Computed values

* α-cristobalite SiO2(101) with a single-silanol density of 4.9 nm⁻², band of the scissor of CH2 bonded to C and O (one mode per cell) at the reacting site after the step O-H* + SiMe3(OEt) → O-SiMe2(OEt)* + CH4, 1.6 nm² cell: r2SCAN+rVV10 (remark: not checked against measurements; the product may have lower forms) integrated IR absorption intensity per cell, polarised along the surface normal 0.9 km/mol